First-principles data

hybrid DFT (HSE06) run on intermetallic Nb2Ru (11-20) surface (P-3m1), film thickness 9.0 Å finished: calculated band gap = 0.00 eV